Computed values

Q: What does rVV10 give for a 2D sheet of orthorhombic silver tricyanomethanide (space group Ima2) (2 layers thick)?
A: The hole mass (harmonic mean over directions) is 4.151 m_e.

Task: estimate the LDA result for a 2D sheet of orthorhombic AlGaS3 (space group Cmc21) (layer count 1).
Answer: hole mass (harmonic mean over directions) 3.221 m_e

Q: What does SOGGA give for monoclinic Br6Cd2Sn (space group C2/m)?
A: The hole mass (harmonic mean over directions) is 1.367 m_e.

Q: What does LDA give for triclinic Ba2OPSbZn2 (space group P1)?
A: The hole mass (harmonic mean over directions) is 0.235 m_e.

Q: What does LDA give for MgMoO4 (space group C2/c) (remark: doubtful)?
A: The hole mass (harmonic mean over directions) is 1.361 m_e.

Task: estimate the HSE06 result for monoclinic Br4CrLi (space group P2/m).
Answer: hole mass (harmonic mean over directions) 1.271 m_e and largest spin moment on one atom 3.039 μB

Q: What does PBEsol give for orthorhombic LiLu3Na2Rh3Sb3 (space group Imm2) (remark: doubtful: the gap is so narrow that the bands may be inverted)?
A: The hole mass (harmonic mean over directions) is 0.208 m_e.

Task: estimate the r2SCAN+D3(BJ) result for a 2D sheet of monoclinic Hf2S4Se2Zr (space group C2) (2 layers thick).
Answer: hole mass (harmonic mean over directions) 0.262 m_e

Q: What does HSE06 give for monoclinic Cd2CuGaSTe3 (space group Cm)?
A: The hole mass (harmonic mean over directions) is 0.276 m_e and the energy of mixing from CuCd2GaTe4 and CuCd2GaS4 in the I-42m structure is 22.94 meV/atom.

Task: estimate the r2SCAN result for YScAl2N4 (space group R3m).
Answer: hole mass (harmonic mean over directions) 0.434 m_e

Q: What does PBEsol give for monoclinic Na2Pb2S3 (space group C2/m)?
A: The hole mass (harmonic mean over directions) is 0.403 m_e, the shear modulus (Hill average) is 13.88 GPa, the Young's modulus (Hill average) is 35.11 GPa, the Poisson's ratio (Hill average) is 0.265 and the longitudinal speed of sound in a polycrystal is 3.047 km/s.

Task: estimate the HSE12 result for rhombohedral Mo2Nb2O11 (space group R-3m) (remark: doubtful).
Answer: hole mass (harmonic mean over directions) 2.035 m_e

Task: estimate the PBEsol result for monoclinic Ga2InP2Sb (space group Cm).
Answer: hole mass (harmonic mean over directions) 0.090 m_e, shear modulus (Hill average) 37.36 GPa, Young's modulus (Hill average) 94.29 GPa, Poisson's ratio (Hill average) 0.262 and Vickers hardness (empirical estimate) 5.641 GPa

Q: What does WC give for NaAgGa2Se4 (space group I-4)?
A: The hole mass (harmonic mean over directions) is 0.304 m_e.

Task: estimate the PBEsol result for Pb5S3Se2 (space group C2/m) (remark: doubtful).
Answer: hole mass (harmonic mean over directions) 0.115 m_e

Q: What does r2SCAN+D3(BJ) give for triclinic Br6Cd2H6SSe (space group P1) (remark: doubtful)?
A: The hole mass (harmonic mean over directions) is 1.105 m_e.